r2SCAN+rVV10 predicts that P42/nmc-phase HfO2 with 12.5% La and 6.25% Ce cation substitution, compensated by vacancies on 3.12% of the O sites (relaxed lattice parameters and positions (zero stress), one Hf26La4Ce2O62 SQS, no configurational averaging) (remark: this method missed its lab check; the polar phase is strongly distorted; the tetragonal cell is distorted, and is tetragonal only on average) has an E − E_Pca2_1 of -5.9 meV per formula unit.
GGA-PBEsol gives antipolar orthorhombic (Pbca) ZrO2 doped with 6.25 cat.% Sb, charge-compensated by oxygen vacancies on 1.56% of the O sites (relaxed lattice parameters and positions (zero stress), one Zr30Sb2O63 SQS, no configurational averaging) (remark: not checked against measurements) an E − E_Pca2_1 of -2.5 meV per formula unit.
HSE06 on r2SCAN+rVV10 geometries predicts that monoclinic P21/c ZrO2 with 6.25% cation-site Sr doping and 3.12% of O sites vacant for charge compensation (relaxed lattice parameters and positions (zero stress), one Zr30Sr2O62 SQS, no configurational averaging) (remark: not checked against measurements) has an E − E_Pca2_1 of -29.1 meV per formula unit.
r²SCAN predicts that the tetragonal (P42/nmc) phase of Hf0.5Zr0.5O2 doped with Cd on 6.25% of cation sites, with 3.12% of the O sites vacant for charge compensation (relaxed lattice parameters and positions (zero stress), one Hf15Zr15Cd2O62 SQS, no configurational averaging) (remark: the same calculation in r2SCAN+rVV10 missed its lab check; the tetragonal cell is distorted, and is tetragonal only on average) has an E − E_Pca2_1 of -3.5 meV per formula unit.
r2SCAN+rVV10 gives monoclinic P21/c ZrO2 with 9.38% cation-site Ca doping and 4.69% of O sites vacant for charge compensation (relaxed lattice parameters and positions (zero stress), one Zr29Ca3O61 SQS, no configurational averaging) (remark: not checked against measurements; the polar phase is strongly distorted) an E − E_Pca2_1 of -21.8 meV per formula unit.
r2SCAN+rVV10 gives monoclinic (P21/c) HfO2 with Ga on 18.8% of the cation sites and compensating vacancies on 4.69% of the O sites (stress-free, one quasi-random Hf26Ga6O61 cell) (remark: not checked against measurements) an E − E_Pca2_1 of -66.1 meV per formula unit.
GGA-PBEsol predicts that monoclinic (P21/c) Hf0.5Zr0.5O2 with La on 6.25% of the cation sites, Al on 6.25% of the cation sites and compensating vacancies on 3.12% of the O sites (stress-free, one quasi-random Hf14Zr14La2Al2O62 cell) (remark: not checked against measurements; the polar phase is strongly distorted) has an E − E_Pca2_1 of -27.8 meV per formula unit.
LDA gives In-Nb co-doped Pbcn HfO2 (6.25 cat.% In, 6.25 cat.% Nb) (relaxed lattice parameters and positions (zero stress), one Hf28In2Nb2O64 SQS, no configurational averaging) (remark: not checked against measurements) an E − E_Pca2_1 of 106.1 meV per formula unit.
GGA-PBEsol predicts that Lu/Nb co-doped tetragonal ZrO2 (P42/nmc) with 12.5% Lu and 12.5% Nb on the cation sites (relaxed lattice parameters and positions (zero stress), one Zr24Lu4Nb4O64 SQS, no configurational averaging) (remark: the same calculation in r2SCAN+rVV10 missed its lab check) has an E − E_Pca2_1 of -3.7 meV per formula unit.
GGA-PBEsol predicts that monoclinic P21/c HfO2 with 18.8% cation-site Er doping and 4.69% of O sites vacant for charge compensation (relaxed lattice parameters and positions (zero stress), one Hf26Er6O61 SQS, no configurational averaging) (remark: not checked against measurements; the polar phase is strongly distorted) has an E − E_Pca2_1 of -18.8 meV per formula unit.
LDA predicts that antipolar Hf0.5Zr0.5O2 (orthorhombic, Pbca, No. 61) with site occupancies of 6.25% Ta (cation) and 3.12% N (anion) (relaxed lattice parameters and positions (zero stress), one Hf15Zr15Ta2O62N2 SQS, no configurational averaging) (remark: not checked against measurements) has an E − E_Pca2_1 of -14.3 meV per formula unit.
GGA-PBEsol gives monoclinic (P21/c) ZrO2 with Be on 3.12% of the cation sites and compensating vacancies on 1.56% of the O sites (stress-free, one quasi-random Zr31BeO63 cell) (remark: not checked against measurements) an E − E_Pca2_1 of -59.9 meV per formula unit.
r2SCAN+rVV10 gives Al/Ta co-doped tetragonal Hf0.5Zr0.5O2 (P42/nmc) with 3.12% Al and 3.12% Ta on the cation sites (relaxed lattice parameters and positions (zero stress), one Hf15Zr15AlTaO64 SQS, no configurational averaging) (remark: this method missed its lab check) an E − E_Pca2_1 of 35.0 meV per formula unit.
r²SCAN gives monoclinic P21/c ZrO2 with 6.25% cation-site Co doping and 3.12% of O sites vacant for charge compensation (relaxed lattice parameters and positions (zero stress), one Zr30Co2O62 SQS, no configurational averaging) (remark: not checked against measurements) an E − E_Pca2_1 of -54.2 meV per formula unit.
LDA gives Ca/Mo co-doped tetragonal ZrO2 (P42/nmc) with 3.12% Ca and 3.12% Mo on the cation sites (relaxed lattice parameters and positions (zero stress), one Zr30CaMoO64 SQS, no configurational averaging) (remark: the same calculation in r2SCAN+rVV10 missed its lab check) an E − E_Pca2_1 of -8.3 meV per formula unit.
LDA predicts that HfO2 + 6.25 at.% C (cation basis), orthorhombic Pbca, antipolar (relaxed lattice parameters and positions (zero stress), one Hf30C2O64 SQS, no configurational averaging) (remark: not checked against measurements) has an E − E_Pca2_1 of -8.7 meV per formula unit.
r2SCAN+rVV10 gives antipolar Pbca-ZrO2 with 12.5% of the host cations replaced by lutetium and 12.5% by tantalum (relaxed lattice parameters and positions (zero stress), one Zr24Lu4Ta4O64 SQS, no configurational averaging) (remark: not checked against measurements) an E − E_Pca2_1 of -14.5 meV per formula unit.
r²SCAN predicts that Ga/Ta co-doped tetragonal ZrO2 (P42/nmc) with 6.25% Ga and 6.25% Ta on the cation sites (relaxed lattice parameters and positions (zero stress), one Zr28Ga2Ta2O64 SQS, no configurational averaging) (remark: the same calculation in r2SCAN+rVV10 missed its lab check) has an E − E_Pca2_1 of 1.2 meV per formula unit.
r2SCAN+rVV10 predicts that Lu-Ta co-doped m-HfO2 (P21/c), 3.12 cat% Lu and 3.12 cat% Ta (relaxed lattice parameters and positions (zero stress), one Hf30LuTaO64 SQS, no configurational averaging) (remark: not checked against measurements) has an E − E_Pca2_1 of -42.4 meV per formula unit.
HSE06 on r2SCAN+rVV10 geometries predicts that ZrO2 + 6.25 at.% C (cation basis), orthorhombic Pbca, antipolar (relaxed lattice parameters and positions (zero stress), one Zr30C2O64 SQS, no configurational averaging) (remark: not checked against measurements) has an E − E_Pca2_1 of 0.9 meV per formula unit.
r2SCAN+rVV10 gives antipolar orthorhombic (Pbca) Hf0.5Zr0.5O2 with Sc on 6.25% of the cation sites, compensating vacancies on 1.56% of the O sites and uncompensated vacancies on 3.12% of the O sites (stress-free, one quasi-random Hf15Zr15Sc2O61 cell) (remark: not checked against measurements) an E − E_Pca2_1 of -13.9 meV per formula unit.
r2SCAN+rVV10 gives antipolar orthorhombic (Pbca) Hf0.5Zr0.5O2 with La on 6.25% of the cation sites, Sc on 6.25% of the cation sites and compensating vacancies on 3.12% of the O sites (stress-free, one quasi-random Hf14Zr14La2Sc2O62 cell) (remark: not checked against measurements; the polar phase is strongly distorted) an E − E_Pca2_1 of -7.8 meV per formula unit.
LDA predicts that monoclinic P21/c Hf0.5Zr0.5O2 doped with 12.5% Te on the cation sites (relaxed lattice parameters and positions (zero stress), one Hf14Zr14Te4O64 SQS, no configurational averaging) (remark: not checked against measurements) has an E − E_Pca2_1 of -42.5 meV per formula unit.
GGA-PBEsol predicts that La-Nb co-doped m-HfO2 (P21/c), 12.5 cat% La and 12.5 cat% Nb (relaxed lattice parameters and positions (zero stress), one Hf24La4Nb4O64 SQS, no configurational averaging) (remark: not checked against measurements) has an E − E_Pca2_1 of -12.6 meV per formula unit.
HSE06 on r2SCAN+rVV10 geometries predicts that tetragonal P42/nmc ZrO2 co-doped with La on 12.5% of cation sites and F on 6.25% of anion sites (relaxed lattice parameters and positions (zero stress), one Zr28La4O60F4 SQS, no configurational averaging) (remark: the same calculation in r2SCAN+rVV10 missed its lab check; the tetragonal cell is distorted, and is tetragonal only on average) has an E − E_Pca2_1 of 14.7 meV per formula unit.
HSE06 on r2SCAN+rVV10 geometries predicts that monoclinic HfO2 of space group P21/c doped with Y (12.5% of cation sites) and Ce (6.25% of cation sites), compensated by vacancies on 3.12% of O sites (relaxed lattice parameters and positions (zero stress), one Hf26Y4Ce2O62 SQS, no configurational averaging) (remark: not checked against measurements; the polar phase is strongly distorted) has an E − E_Pca2_1 of -23.1 meV per formula unit.
r²SCAN gives t-ZrO2 (space group P42/nmc) with 3.12% Ge on cation sites and 3.12% uncompensated V_O per O site (relaxed lattice parameters and positions (zero stress), one Zr31GeO62 SQS, no configurational averaging) (remark: the same calculation in r2SCAN+rVV10 missed its lab check) an E − E_Pca2_1 of 10.2 meV per formula unit.
r2SCAN+rVV10 predicts that tetragonal P42/nmc Hf0.5Zr0.5O2 co-doped with V on 12.5% of cation sites and N on 6.25% of anion sites (relaxed lattice parameters and positions (zero stress), one Hf14Zr14V4O60N4 SQS, no configurational averaging) (remark: this method missed its lab check; the tetragonal cell is distorted, and is tetragonal only on average) has an E − E_Pca2_1 of 1.2 meV per formula unit.
r²SCAN predicts that antipolar Hf0.5Zr0.5O2 (orthorhombic, Pbca, No. 61) with site occupancies of 3.12% Ta (cation) and 1.56% N (anion) (relaxed lattice parameters and positions (zero stress), one Zr16Hf15TaO63N SQS, no configurational averaging) (remark: not checked against measurements) has an E − E_Pca2_1 of -10.9 meV per formula unit.
r2SCAN+rVV10 predicts that monoclinic P21/c HfO2 with 6.25% cation-site Sr doping and 3.12% of O sites vacant for charge compensation (relaxed lattice parameters and positions (zero stress), one Hf30Sr2O62 SQS, no configurational averaging) (remark: not checked against measurements) has an E − E_Pca2_1 of -4.5 meV per formula unit.
r2SCAN+rVV10 gives monoclinic P21/c Hf0.5Zr0.5O2 with 6.25% cation-site Ca doping and 3.12% of O sites vacant for charge compensation (relaxed lattice parameters and positions (zero stress), one Hf15Zr15Ca2O62 SQS, no configurational averaging) (remark: not checked against measurements) an E − E_Pca2_1 of -25.1 meV per formula unit.
r²SCAN predicts that antipolar orthorhombic HfO2 (Pbca) with 3.12 cat.% Y, 3.12 cat.% Sc and charge-compensating oxygen vacancies (1.56% of O sites) (relaxed lattice parameters and positions (zero stress), one Hf30YScO63 SQS, no configurational averaging) (remark: not checked against measurements) has an E − E_Pca2_1 of -11.6 meV per formula unit.